Q: What does Boltzmann equation in PET-MAD, on a structure that the potential relaxed and DFT didn't give for CuBSe2 (I-42d) (temperature: 300)?
A: The wave-like tunneling fraction of κL at room temperature from the Boltzmann transport equation with a machine learning potential is 2.99 %, the relative weight of the four-phonon channel in the scattering of phonons that carry heat, from MLIP-based Boltzmann transport at room temperature is 8.4 %, the cutoff MFP giving half of the total lattice thermal conductivity at room temperature by the BTE with a machine-learned force field is 80.3 nm, the lattice thermal conductivity κa at room temperature (Boltzmann transport, ML potential) is 6.23 W/m-K, the lattice thermal conductivity κb at room temperature from BTE calculations with an ML potential is 6.23 W/m-K and the MLIP-based BTE lattice thermal conductivity along c at room temperature is 6.98 W/m-K.

Task: estimate the Boltzmann equation in PET-MAD, on a structure that the potential relaxed and DFT didn't result for CdSbP (No. 76) (temperature: 300).
Answer: wave-like tunneling fraction of κL at room temperature from the Boltzmann transport equation with a machine learning potential 3.52 %, relative weight of the four-phonon channel in the scattering of phonons that carry heat, from MLIP-based Boltzmann transport at room temperature 8.8 %, cutoff MFP giving half of the total lattice thermal conductivity at room temperature by the BTE with a machine-learned force field 69.3 nm, lattice thermal conductivity κa at room temperature (Boltzmann transport, ML potential) 1.83 W/m-K, lattice thermal conductivity κb at room temperature from BTE calculations with an ML potential 1.83 W/m-K and MLIP-based BTE lattice thermal conductivity along c at room temperature 1.89 W/m-K

Task: estimate the Boltzmann equation in PET-MAD, on a structure that the potential relaxed and DFT didn't result for TlPbCuGeO4 (No. 14) (temperature: 300).
Answer: wave-like tunneling fraction of κL at room temperature from the Boltzmann transport equation with a machine learning potential 44.15 %, relative weight of the four-phonon channel in the scattering of phonons that carry heat, from MLIP-based Boltzmann transport at room temperature 19.6 %, cutoff MFP giving half of the total lattice thermal conductivity at room temperature by the BTE with a machine-learned force field 3.7 nm, lattice thermal conductivity κa at room temperature (Boltzmann transport, ML potential) 0.53 W/m-K, lattice thermal conductivity κb at room temperature from BTE calculations with an ML potential 0.42 W/m-K and MLIP-based BTE lattice thermal conductivity along c at room temperature 0.38 W/m-K

Q: What does Boltzmann equation in PET-MAD, on a structure that the potential relaxed and DFT didn't give for Ba3Lu2Sc2O9 (No. 148) (temperature: 300)?
A: The wave-like tunneling fraction of κL at room temperature from the Boltzmann transport equation with a machine learning potential is 21.39 %, the relative weight of the four-phonon channel in the scattering of phonons that carry heat, from MLIP-based Boltzmann transport at room temperature is 12.5 %, the cutoff MFP giving half of the total lattice thermal conductivity at room temperature by the BTE with a machine-learned force field is 13.7 nm, the lattice thermal conductivity κa at room temperature (Boltzmann transport, ML potential) is 2.01 W/m-K, the lattice thermal conductivity κb at room temperature from BTE calculations with an ML potential is 2.01 W/m-K and the MLIP-based BTE lattice thermal conductivity along c at room temperature is 2.49 W/m-K.

Task: estimate the Boltzmann equation in PET-OMat, on a structure that the potential relaxed and DFT didn't result for Sr3UO6 (tristrontium uranate) (No. 148) (temperature: 300).
Answer: wave-like tunneling fraction of κL at room temperature from the Boltzmann transport equation with a machine learning potential 6.33 %, relative weight of the four-phonon channel in the scattering of phonons that carry heat, from MLIP-based Boltzmann transport at room temperature 3.8 %, cutoff MFP giving half of the total lattice thermal conductivity at room temperature by the BTE with a machine-learned force field 59.4 nm, lattice thermal conductivity κa at room temperature (Boltzmann transport, ML potential) 4.93 W/m-K, lattice thermal conductivity κb at room temperature from BTE calculations with an ML potential 4.93 W/m-K and MLIP-based BTE lattice thermal conductivity along c at room temperature 4.43 W/m-K

Q: What does Boltzmann equation in PET-MAD, on a structure that the potential relaxed and DFT didn't give for ZnAl2Sb2Te (No. 36) (temperature: 300)?
A: The wave-like tunneling fraction of κL at room temperature from the Boltzmann transport equation with a machine learning potential is 0.46 %, the relative weight of the four-phonon channel in the scattering of phonons that carry heat, from MLIP-based Boltzmann transport at room temperature is 12.1 %, the cutoff MFP giving half of the total lattice thermal conductivity at room temperature by the BTE with a machine-learned force field is 224.0 nm, the lattice thermal conductivity κa at room temperature (Boltzmann transport, ML potential) is 13.73 W/m-K, the lattice thermal conductivity κb at room temperature from BTE calculations with an ML potential is 13.49 W/m-K and the MLIP-based BTE lattice thermal conductivity along c at room temperature is 14.92 W/m-K.

Task: estimate the Boltzmann equation in PET-MAD, on a structure that the potential relaxed and DFT didn't result for CsCuTeSe3 (P213) (temperature: 300).
Answer: wave-like tunneling fraction of κL at room temperature from the Boltzmann transport equation with a machine learning potential 59.87 %, relative weight of the four-phonon channel in the scattering of phonons that carry heat, from MLIP-based Boltzmann transport at room temperature 28.9 %, cutoff MFP giving half of the total lattice thermal conductivity at room temperature by the BTE with a machine-learned force field 4.4 nm, lattice thermal conductivity κa at room temperature (Boltzmann transport, ML potential) 0.18 W/m-K, lattice thermal conductivity κb at room temperature from BTE calculations with an ML potential 0.18 W/m-K and MLIP-based BTE lattice thermal conductivity along c at room temperature 0.18 W/m-K

Q: What does Boltzmann equation in PET-MAD, on a structure that the potential relaxed and DFT didn't give for CaTiPt2Sb2 (No. 122) (temperature: 300)?
A: The wave-like tunneling fraction of κL at room temperature from the Boltzmann transport equation with a machine learning potential is 3.00 %, the relative weight of the four-phonon channel in the scattering of phonons that carry heat, from MLIP-based Boltzmann transport at room temperature is 4.0 %, the cutoff MFP giving half of the total lattice thermal conductivity at room temperature by the BTE with a machine-learned force field is 62.3 nm, the lattice thermal conductivity κa at room temperature (Boltzmann transport, ML potential) is 3.23 W/m-K, the lattice thermal conductivity κb at room temperature from BTE calculations with an ML potential is 3.23 W/m-K and the MLIP-based BTE lattice thermal conductivity along c at room temperature is 3.24 W/m-K.